Simulation summary

Q: What does a mean-field microkinetic model on rev-vdW-DF2 (worse than guessing on published processes) give for thermal ALD of Rh on Rh(211) from Rh(C2H4)2Cp, then H2O (doses: 10 Pa for 2 s then 100 Pa for 10 s, with 5 s purges) (remark: this model missed its lab check; every site acts as a step edge in the model; the precursor already loosens a ligand as it lands; the model has no sink for the precursor's carbon, so any that stays limits growth; no growth of Rh, with solid C favoured; that may be false, as this functional puts deposition too far uphill; not yet steady)?
A: The net Rh growth per cycle (100 °C) is 0.0072 atoms/nm².